Computed values

orthorhombic BaAu$_2$P$_4$ [Fddd, no. 70], Sb-on-P substitution, 1/16 substitution / DFT (PBEsol) / substitutional energy 0.6 eV
ScAlN2 [Pm], Si substituting for N (site 3 of 6), 1 in 12 / PET-MAD-S 1.6 (machine-learned potential) / substitutional energy 9.1 eV
m-LaNbO$_4$, S-on-O substitution (site 2 of 2), 1/16 substitution / hybrid DFT (HSE06) (remark: doubtful: it includes the strain energy of another functional's geometry) / substitutional energy 3.5 eV
cubic AlB$_3$N$_4$ [P$\bar{4}$3m, no. 215], Ge-on-B substitution, 1/12 substitution / DFT (PBEsol) / substitutional energy 4.8 eV
Au3Cu [Pm-3m], Pt substituting for Au, 1 in 24 / r²SCAN+rVV10 / substitutional energy -0.3 eV
triclinic CuGaCl$_2$I$_2$ [P1, no. 1], Se-on-Cl substitution (site 1 of 2), 1/12 substitution / hybrid DFT (HSE06) / substitutional energy 1.8 eV
tetragonal Pt$_7$AlGe$_2$ [I4/mmm, no. 139], Sb-on-Ge substitution, 1/6 substitution / MACE-MPA-0 (machine-learned potential) / substitutional energy 0.6 eV
tetragonal ScGeO [P4/nmm, no. 129], Se-on-O substitution, 1/8 substitution / DFT (PBEsol) / substitutional energy 6.4 eV
trigonal Mg$_3$Pb$_3$P$_2$TeO$_{14}$ [P321, no. 150], N-on-O substitution (site 3 of 3), 1/28 substitution / hybrid DFT (HSE06) / substitutional energy 5.1 eV
cubic Ti$_6$Ir$_7$Al$_{16}$ [Fm$\bar{3}$m, no. 225], Ga-on-Al substitution (13-fold site), 1/16 substitution / PET-MAD-S 1.6 (machine-learned potential) / substitutional energy 0.6 eV
orthorhombic Th$_2$Al$_2$C$_3$ [Pnnm, no. 58], Zr-on-Th substitution, 1/8 substitution / PET-MAD-S 1.6 (machine-learned potential) / substitutional energy 0.5 eV
trigonal BaMgAsH [P3m1, no. 156], Se-on-As substitution, 1/9 substitution / PET-OMat-S (machine-learned potential) / substitutional energy -0.6 eV
monoclinic KHO [P2$_1$/c, no. 14], Na-on-K substitution, 1/24 substitution / hybrid DFT (HSE06) (remark: doubtful: the cells may differ in a second way, such as a distortion that only some of them made, so their differences needn't come from the stated change) / substitutional energy 0.2 eV
C40 WSi$_2$, As-on-Si substitution, 1/18 substitution / DFT (r2SCAN) / substitutional energy 2.0 eV
monoclinic HfZr$_5$P$_6$ [C2/m, no. 12], Ti-on-Zr substitution (site 3 of 3), 1/15 substitution / vdW-DF2 (remark: doubtful: it includes the strain energy of another functional's geometry) / substitutional energy 0.6 eV
orthorhombic Ga$_8$P$_7$As [Fmm2, no. 42], Se-on-P substitution (site 3 of 3), 1/14 substitution / r²SCAN+SOC (remark: doubtful) / substitutional energy 0.9 eV